Simulation summary

Within PBEsol, SrPbHfTiO6 [Pmmm, No. 47] is found to have a cell volume per atom of 13 Å³/atom. Within PBEsol, the NiCuAl (11-20) surface [P3m1, No. 156] (4.0 Å film) is found to have a mean nearest-neighbor separation of 2.404 Å, a film thickness t from the outermost nuclear positions of 2.934 Å and a smallest interatomic separation of 2.332 Å. Within PBE+D3(BJ), Ta incorporated on the Nb sublattice (TaNb) (site 1 of 2) in Nb2WMoS8 [P3m1, No. 156] (16.7% Ta) is found to have a unit cell dimension a of 3.225 Å, an avg. dopant–NN distance (6 neighbors) of 2.448 Å and a ΔV/V (per-atom volumes) of 0.103 %. Within PBE, NaLi2N3O6 [Imm2, No. 44] is found to have a static ε_r of 18.